First-principles data

Rh<sub>3</sub>RuZr<sub>4</sub> (P4/mmm, No. 123) was studied in r2SCAN, where its Re(ε) at 633 nm equals -1.3 and its imaginary permittivity ε″ at 633 nm equals 13.
Within r2SCAN, Sc3CuGa5 (P-62m) is found to have a Re(ε) at 633 nm of 3.4 and an imaginary permittivity ε″ at 633 nm of 23.